DFT results

Q: What does r²SCAN+rVV10 give for the (112) surface of GeBrF3 (Cmc21)?
A: The surface energy is 0.12 J/m2.

Q: What does r2SCAN give for the (21-31) surface of Mo3Se4 (R-3)?
A: The surface energy is 0.41 J/m2.

Q: What does r2SCAN give for the (104) surface of tetragonal strontium iridium gallium silicide (SrIr2GaSi) (P4/nmm, #129)?
A: The surface energy is 1.40 J/m2.

Task: estimate the r2SCAN result for the (321) surface of LaMg4Ag2 (I4/mmm).
Answer: surface energy 0.80 J/m2

Task: estimate the r2SCAN result for a (10-13)-oriented trigonal Lu3Sb2Se surface (P-3m1, #164).
Answer: surface energy 0.70 J/m2

Task: estimate the r2SCAN result for a (310)-oriented A15 BiNb3 surface.
Answer: surface energy 1.86 J/m2

Q: What does r2SCAN give for the (010) surface of orthorhombic gallium aluminum nitride (Ga2AlN3) (Cmc2_1, #36)?
A: The surface energy is 2.04 J/m2.

Q: What does r²SCAN+rVV10 give for the (111) surface of tetragonal zinc aluminum silicide (ZnAl2Si) (P4/mmm, #123)?
A: The surface energy is 0.83 J/m2.

Q: What does r²SCAN+rVV10 give for a (11-1)-oriented monoclinic intermetallic Na3HgBi surface (P2_1/m, #11) (remark: perhaps lowered by a distortion)?
A: The surface energy is 0.42 J/m2.

Q: What does r2SCAN give for the (11-29) surface of rhombohedral calcium lutetium oxide (Ca3Lu4O9) (R3, #146)?
A: The surface energy is 1.31 J/m2.

Q: What does r2SCAN give for a (101)-oriented monoclinic GaGe3C3N surface (Pm, #6) (remark: may be polar)?
A: The surface energy is 2.40 J/m2.

Q: What does r²SCAN+rVV10 give for the (120) surface of orthorhombic holmium aluminum oxide (HoAlO3) (Pnma, #62)?
A: The surface energy is 2.17 J/m2.